Calculations on an O atom (bonded to 3 In; 1.81 Å from the defect) at interstitial H (charge -1; as a hydroxyl; nearest metals In at 2.6 Å, In at 2.7 Å, In at 2.7 Å, In at 2.8 Å and In at 2.9 Å) in non-crystalline In–Ga–Zn oxide with [In]:[Ga]:[Zn] = 2:3:1 with DFT (r2SCAN) (remark: not checked against measurements; a learned potential made the glass; it may ionize in a larger cell; metals trap two of the electrons, and in HSE06 such forms are almost never as stable as charge +1; includes a lasting rearrangement of the glass; without the cell's charged background, about 0.2 eV higher per unit of positive charge; with the core hole its sign may differ) yield an initial-state ΔBE(O 1s) vs. the O mean in the defect-free film of -0.47 eV and an initial-state oxygen 1s core-electron binding energy minus that of the same atom without the defect of 0.15 eV.

Calculations on an O atom (bonded to 2 In and 3 Zn; 3.84 Å from the defect) at an O vacancy holding one H (charge -1; as H on metal; the missing O was bonded to 2 In and 2 Zn; nearest metals Zn at 1.8 Å, In at 2.3 Å, In at 2.4 Å, Zn at 2.7 Å and Zn at 3.6 Å) in amorphous In-Zn mixed oxide with a molar In-to-Zn ratio of 1:5 with DFT (r2SCAN) (remark: not checked against measurements; a learned potential made the glass; it may ionize in a larger cell; metals trap two of the electrons, and in HSE06 such forms are almost never as stable as charge +1; without the cell's charged background, about 0.2 eV higher per unit of positive charge; with the core hole its sign may differ) yield an initial-state ΔBE(O 1s) vs. the O mean in the defect-free film of 0.05 eV and an initial-state oxygen 1s core-electron binding energy minus that of the same atom without the defect of -0.26 eV.

Calculations on an O atom (bonded to 2 Ga and 1 Zn; 3.07 Å from the defect) at an O vacancy holding two H (charge 0; as two H on metals; the missing O was bonded to 1 Ga and 3 Zn; nearest metals Zn at 1.7 Å, Zn at 2.0 Å, Ga at 2.3 Å, Zn at 2.9 Å and Ga at 3.2 Å) in non-crystalline In–Ga–Zn oxide with [In]:[Ga]:[Zn] = 1:3:2 with DFT (r2SCAN) (remark: not checked against measurements; a learned potential made the glass; with the core hole its sign may differ) yield an initial-state ΔBE(O 1s) vs. the O mean in the defect-free film of 0.27 eV and an initial-state oxygen 1s core-electron binding energy minus that of the same atom without the defect of 0.06 eV.

With DFT (r2SCAN), we obtain for an O atom (bonded to 1 Ga and 2 Zn; 3.44 Å from the defect) at an O vacancy holding one H (charge +1; as H on metal; the missing O was bonded to 1 Ga and 3 Zn; nearest metals Zn at 1.9 Å, Zn at 1.9 Å, Ga at 2.0 Å, Zn at 2.4 Å and Zn at 3.7 Å) in amorphous Ga-Zn mixed oxide with a molar Ga-to-Zn ratio of 1:1 (remark: not checked against measurements; a learned potential made the glass; without the cell's charged background, about 0.2 eV higher per unit of positive charge; with the core hole its sign may differ) an initial-state ΔBE(O 1s) vs. the O mean in the defect-free film of -0.30 eV and an initial-state oxygen 1s core-electron binding energy minus that of the same atom without the defect of 0.19 eV.

Calculations on an O atom (bonded to 1 Ga and 3 Zn; to 1 Ga and 2 Zn without the defect; 3.44 Å from the defect) at interstitial H (charge +1; as a hydroxyl; nearest metals Zn at 2.4 Å, Zn at 2.4 Å, Zn at 2.5 Å, Zn at 2.7 Å and In at 2.7 Å) in non-crystalline In–Ga–Zn oxide with [In]:[Ga]:[Zn] = 1:1:4 with DFT (r2SCAN) (remark: not checked against measurements; a learned potential made the glass; without the cell's charged background, about 0.2 eV higher per unit of positive charge; with the core hole its sign may differ) yield an initial-state ΔBE(O 1s) vs. the O mean in the defect-free film of 0.74 eV and an initial-state oxygen 1s core-electron binding energy minus that of the same atom without the defect of 0.74 eV.

With DFT (r2SCAN), we obtain for an O atom (bonded to 2 Ga and 1 Zn; 3.11 Å from the defect) at an O vacancy (charge 0; the missing O was bonded to 1 In, 1 Ga and 1 Zn; nearest metals Ga at 1.5 Å, In at 1.8 Å, Zn at 2.5 Å, Ga at 3.3 Å and Ga at 3.5 Å) in non-crystalline In–Ga–Zn oxide with [In]:[Ga]:[Zn] = 1:4:1 (remark: not checked against measurements; a learned potential made the glass; with the core hole its sign may differ) an initial-state ΔBE(O 1s) vs. the O mean in the defect-free film of 0.08 eV and an initial-state oxygen 1s core-electron binding energy minus that of the same atom without the defect of 0.05 eV.

Calculations on an O atom (bonded to 2 In and 2 Zn; 2.95 Å from the defect) at interstitial H (charge -1; as H on metal; nearest metals Zn at 1.6 Å, In at 2.2 Å, Zn at 2.4 Å, Zn at 3.1 Å and In at 3.3 Å) in amorphous In-Zn oxide (In:Zn = 1:2) with DFT (r2SCAN) (remark: not checked against measurements; a learned potential made the glass; usually not the lowest form at this charge; without the cell's charged background, about 0.2 eV higher per unit of positive charge; with the core hole its sign may differ) yield an initial-state ΔBE(O 1s) vs. the O mean in the defect-free film of 0.31 eV and an initial-state oxygen 1s core-electron binding energy minus that of the same atom without the defect of -0.03 eV.

With DFT (r2SCAN), we obtain for an O atom (bonded to 2 In, 1 Ga and 1 Zn; 2.96 Å from the defect) at an O vacancy with one H 3.9 Å away (charge -1; as H on metal; the missing O was bonded to 2 In and 1 Zn; the metals nearest to the vacant site are Ga at 1.1 Å, Zn at 1.8 Å, Zn at 2.0 Å, In at 3.3 Å and Zn at 3.4 Å) in amorphous In-Ga-Zn oxide (In:Ga:Zn = 3:1:1) (remark: not checked against measurements; a learned potential made the glass; it may ionize in a larger cell; metals trap two of the electrons, and in HSE06 such forms are almost never as stable as charge +1; without the cell's charged background, about 0.2 eV higher per unit of positive charge; with the core hole its sign may differ) an initial-state ΔBE(O 1s) vs. the O mean in the defect-free film of 0.21 eV and an initial-state oxygen 1s core-electron binding energy minus that of the same atom without the defect of -0.09 eV.

Calculations on an O atom (bonded to 2 Ga and 2 Zn; 3.48 Å from the defect) at an O vacancy (charge +2; the missing O was bonded to 1 Ga and 2 Zn; nearest metals Ga at 1.8 Å, Zn at 2.1 Å, Zn at 2.5 Å, Zn at 3.2 Å and Zn at 3.6 Å) in amorphous Ga-Zn mixed oxide with a molar Ga-to-Zn ratio of 1:5 with DFT (r2SCAN) (remark: not checked against measurements; a learned potential made the glass; without the cell's charged background, about 0.2 eV higher per unit of positive charge; with the core hole its sign may differ) yield an initial-state ΔBE(O 1s) vs. the O mean in the defect-free film of 0.40 eV and an initial-state oxygen 1s core-electron binding energy minus that of the same atom without the defect of -0.37 eV.

Calculations on an O atom (bonded to 1 Ga and 2 Zn; to 2 Ga and 1 Zn without the defect; 3.86 Å from the defect) at an O vacancy holding one H (charge +1; as H on metal; the missing O was bonded to 2 Ga and 1 Zn; nearest metals Ga at 2.0 Å, Ga at 2.0 Å, Zn at 2.6 Å, Ga at 3.1 Å and Ga at 3.3 Å) in amorphous Ga-Zn mixed oxide with a molar Ga-to-Zn ratio of 5:1 with DFT (r2SCAN) (remark: not checked against measurements; a learned potential made the glass; without the cell's charged background, about 0.2 eV higher per unit of positive charge; with the core hole its sign may differ) yield an initial-state ΔBE(O 1s) vs. the O mean in the defect-free film of -0.26 eV and an initial-state oxygen 1s core-electron binding energy minus that of the same atom without the defect of -0.31 eV.

Calculations on an O atom (bonded to 2 In and 2 Ga; 2.55 Å from the defect) at an O vacancy (charge 0; the missing O was bonded to 2 In and 2 Ga; nearest metals In at 1.7 Å, Ga at 1.7 Å, In at 2.1 Å, Ga at 2.9 Å and Ga at 3.6 Å) in amorphous In-Ga mixed oxide with a molar In-to-Ga ratio of 2:1 with DFT (r2SCAN) (remark: not checked against measurements; a learned potential made the glass; includes a lasting rearrangement of the glass; with the core hole its sign may differ) yield an initial-state ΔBE(O 1s) vs. the O mean in the defect-free film of 0.62 eV and an initial-state oxygen 1s core-electron binding energy minus that of the same atom without the defect of 0.23 eV.

Calculations on an O atom (bonded to 1 In, 2 Ga and 1 Zn; 3.18 Å from the defect) at an O vacancy (charge +2; the missing O was bonded to 1 In and 2 Ga; nearest metals Ga at 2.0 Å, In at 2.4 Å, Ga at 3.0 Å, Ga at 3.1 Å and Ga at 3.2 Å) in non-crystalline In–Ga–Zn oxide with [In]:[Ga]:[Zn] = 1:2:1 with DFT (r2SCAN) (remark: not checked against measurements; a learned potential made the glass; without the cell's charged background, about 0.2 eV higher per unit of positive charge; with the core hole its sign may differ) yield an initial-state ΔBE(O 1s) vs. the O mean in the defect-free film of 0.73 eV and an initial-state oxygen 1s core-electron binding energy minus that of the same atom without the defect of -0.07 eV.

With DFT (r2SCAN), we obtain for an O atom (of a hydroxyl; neighbours Ga at 1.92 Å (which has 4 O), In at 2.24 Å (5 O); H at 0.996 Å; 1.0 Å from the defect) at interstitial H (charge -1; as a hydroxyl; nearest metals Ga at 2.6 Å, In at 2.7 Å, Ga at 2.8 Å, Ga at 2.9 Å and Ga at 3.2 Å) in amorphous In-Ga mixed oxide with a molar In-to-Ga ratio of 1:5 (remark: not checked against measurements; a learned potential made the glass; metals trap two of the electrons, and in HSE06 such forms are almost never as stable as charge +1; includes a lasting rearrangement of the glass; without the cell's charged background, about 0.2 eV higher per unit of positive charge; with the core hole its sign may differ) an initial-state ΔBE(O 1s) vs. the O mean in the defect-free film of 0.60 eV and an initial-state oxygen 1s core-electron binding energy minus that of the same atom without the defect of 0.60 eV.

With DFT (r2SCAN), we obtain for an O atom (bonded to 1 In and 2 Ga; 3.39 Å from the defect) at an O vacancy holding one H (charge +1; as H on metal; the missing O was bonded to 1 In and 3 Ga; nearest metals Ga at 1.9 Å, Ga at 1.9 Å, Ga at 2.4 Å, In at 2.7 Å and Ga at 3.2 Å) in amorphous In-Ga mixed oxide with a molar In-to-Ga ratio of 1:2 (remark: not checked against measurements; a learned potential made the glass; without the cell's charged background, about 0.2 eV higher per unit of positive charge; with the core hole its sign may differ) an initial-state ΔBE(O 1s) vs. the O mean in the defect-free film of 0.29 eV and an initial-state oxygen 1s core-electron binding energy minus that of the same atom without the defect of 0.20 eV.

With DFT (r2SCAN), we obtain for an O atom (bonded to 3 Ga; 3.32 Å from the defect) at an O vacancy (charge +2; the missing O was bonded to 3 Ga; nearest metals Ga at 2.4 Å, Ga at 2.5 Å, Ga at 2.7 Å, Ga at 3.1 Å and Ga at 3.7 Å) in glassy Ga2O3 (remark: not checked against measurements; a learned potential made the glass; includes a lasting rearrangement of the glass; without the cell's charged background, about 0.2 eV higher per unit of positive charge; with the core hole its sign may differ) an initial-state ΔBE(O 1s) vs. the O mean in the defect-free film of -0.36 eV and an initial-state oxygen 1s core-electron binding energy minus that of the same atom without the defect of -0.15 eV.

With DFT (r2SCAN), we obtain for an O atom (bonded to 4 In; 3.64 Å from the defect) at interstitial H (charge -1; as a hydroxyl; nearest metals In at 2.4 Å, In at 2.7 Å, In at 2.8 Å, Ga at 2.9 Å and In at 3.4 Å) in non-crystalline In–Ga–Zn oxide with [In]:[Ga]:[Zn] = 10:1:1 (remark: not checked against measurements; a learned potential made the glass; the structure isn't a minimum in HSE06; it may ionize in a larger cell; metals trap two of the electrons, and in HSE06 such forms are almost never as stable as charge +1; includes a lasting rearrangement of the glass; without the cell's charged background, about 0.2 eV higher per unit of positive charge; with the core hole its sign may differ) an initial-state ΔBE(O 1s) vs. the O mean in the defect-free film of 0.38 eV and an initial-state oxygen 1s core-electron binding energy minus that of the same atom without the defect of 0.13 eV.